DFT results

formula, system, theory, remark, Al-C distance in the transition state (breaking bond) [Å], magnitude of the transition state's imaginary frequency (rigid slab) [cm-1], net Bader charge on the adsorbate in the transition state [e], zero-point correction to the forward barrier [eV]
Al(CH₃)₃* dissociation to Al(CH₃)₂* and CH₃* on Al–Rh-terminated RhAl(110) with an adlayer of 15.8 Al atoms nm⁻², supercell area of 1.01 nm², rev-vdW-DF2, the surface itself rearranges, 2.78, 62, -0.54, -0.01
decomposition of Al(C₂H₅)₃* to Al(C₂H₅)₂* + C₂H₅* on D0₂₃-structured (I4/mmm) ZrAl₃(110) with Al termination, -, rev-vdW-DF2, it probably has a faster way to split; the saddle is mainly another motion than the bond's breaking; a reactant or product has no intact minimum; further bonds break past the saddle, 2.21, 153, -0.97, -0.01
reaction Al(Me-amd)(CH3)2* → Al(Me-amd)(CH3)* + CH3* on Al-terminated Ni2Al3(10-11), "Me-amd: N,N'-dimethylacetamidinate", rev-vdW-DF2, -, 3.08, 72, -2.52, -0.03